Simulation summary

Na2CuTiS4 in P-6m2, no. 187
functional: PBEsol
density of states within about 0.4 eV of the Fermi level: 0.537 states/eV per atom

Ni in Fm-3m, (110) surface, 14.7 Å film
functional: revPBE
density of states within about 0.2 eV of the Fermi level: 1.697 states/eV per atom
spin polarisation near the Fermi level: -81.21 %
largest spin moment on one atom: 0.771 μB

cadmoselite (cadmium selenide), neutral point defect F_i, 36 atoms per supercell
functional: PBE+D3(BJ)
calculated widest gap near the Fermi level: 0.743 eV
calculated gap between filled and empty levels: 0.000 eV
observed: undoped CdSe (wurtzite, P63mc): band gap = 1.73 eV (at Γ)

Cs4HfZrI7Br5 in P1, no. 1
functional: PBE
remark: doubtful
mean electron effective mass: 1.17 m_e

FeCo5 in P-6m2, no. 187
functional: PBEsol
density of states within about 0.2 eV of the Fermi level: 1.005 states/eV per atom
largest spin moment on one atom: 2.142 μB

Ir5CoAl6 in Cmmm, no. 65, neutral point defect Al_Ir (site 3 of 3), 36 atoms per supercell
functional: PBE
density of states within about 0.4 eV of the Fermi level: 0.302 states/eV per atom
spin polarisation near the Fermi level: 16.09 %
net spin moment of the cell: 1.606 μB
largest spin moment on one atom: 0.698 μB

MgPtZn in Imma, no. 74
functional: r2SCAN
density of states within about 0.4 eV of the Fermi level: 0.270 states/eV per atom

GaAs (gallium arsenide), (110) face, thickness t = 22.0 Å
functional: MS2
calculated smallest direct gap: 1.121 eV
observed: bulk GaAs (sphalerite, F-43m): band gap = 1.43 eV (at Γ)

orthorhombic CaCl2 in Pnnm, Sb substituting for Ca, 12.5% Sb
functional: r2SCAN
net spin moment of the cell: 1 μB
largest spin moment on one atom: 0.396 μB

Nb2WMo2 in R-3m, no. 166
functional: PBEsol
density of states within about 0.2 eV of the Fermi level: 0.526 states/eV per atom

InGaAsP in I212121
functional: PBEsol
energy of mixing from InGaP2 and InGaAs2 in the P-4m2 structure: 3.204 meV/atom

β-silicon carbide, point defect B_Si, 1 out of 27
functional: LDA
lattice constant a: 4.322 Å
mean distance from the doped site to its 4 nearest neighbours: 1.746 Å
change in volume per atom: -1.222 %